| Compound | Space group | Case | Theory | Surface energy γ [J m⁻²] |
|---|---|---|---|---|
| LaPdNiSb2 | P4/nmm | (100) surface, 4.6 Å film | PET-OMat-S (machine-learned potential) | 0.66 |